Computed values

According to DFT-r2SCAN, tetragonal CrPd12Pt3 in P4/mmm has a magnitude of ms(Cr) with SOC of 3.26 μB, a magnitude of ms(Pt) with SOC of 0.20 μB and a total spin moment (SOC included) of 1.06 μB per formula unit.

At the DFT-r2SCAN level, orthorhombic K2Ni3S4 in Fddd shows a bulk/shear modulus ratio of 2.41, a longitudinal sound velocity vL of 3.78 km/s, a transverse elastic wave velocity vt of 1.95 km/s, a vm of 2.18 km/s, a T_Debye of 236 K and a minimum phonon thermal conductivity of 0.56 W m⁻¹ K⁻¹.

At the r2SCAN+rVV10 level, HIO3 in P212121 shows a magnitude of e²qQ/h at the I site of 1006 MHz and a highest-frequency I NQR line of 294 MHz.

According to DFT-r2SCAN, trigonal AuHf10Sn7 in P-31m has an ε2 at 0.5 eV excluding the intraband (Drude) term of 70, an ε2 at 0.75 eV excluding the intraband (Drude) term of 37, an ε2 at 1 eV excluding the intraband (Drude) term of 29, an ε2 at 1.25 eV excluding the intraband (Drude) term of 24, an ε2 at 1.5 eV excluding the intraband (Drude) term of 21 and an ε2 at 2 eV excluding the intraband (Drude) term of 17.